Simulation summary

Formula  Symmetry  experimental value  Theory  Remark  Result
ReCl3  R-3m, rhombohedral  a = 10.33, c = 20.36 Å (single crystal, high-temperature form, hexagonal axes, X-ray diffraction)  MS2  it relaxed far from the starting structure  lattice constant a 10.223 Å; lattice constant c 22.799 Å
K2B4O7  P-1, triclinic  -  HSE06+D3  -  lattice constant a 6.442 Å; lattice constant b 9.522 Å; lattice constant c 10.338 Å; cell angle α 89.42 degrees; cell angle β 77.23 degrees; cell angle γ 78.81 degrees
B1 YbTe  -  a = 6.353 Å (NaCl type)  AM05  -  lattice constant a 6.172 Å
scheelite-type WBaO4  -  a = 5.614, c = 12.715 Å (tetragonal)  BLYP  -  lattice constant a 5.759 Å; lattice constant c 13.063 Å